Calculated properties

- HfZrO4 in Cmmm, Be on Hf's site: r2SCAN (remark: this charge state isn't settled) Bader charge on Be for defect charge state q = +2 1.76 e, Bader charge on Be for defect charge state q = +1 1.77 e, Bader charge on Be for defect charge state q = -2 1.77 e